First-principles data

r2SCAN predicts that an O vacancy with added H near the interface of SiO2 on Si(001) (5.3 Å into the amorphous SiO2 from interface 1) (remark: one site in one model; not checked against measurements) has a binding energy (positive if bound) relative to interstitial H 2.3 Å into the amorphous SiO2 (Fermi level at the VBM of Si) of 0.65 eV and a binding energy (positive if bound) relative to interstitial H 2.3 Å into the amorphous SiO2 (Fermi level at mid-gap of Si) of 0.51 eV.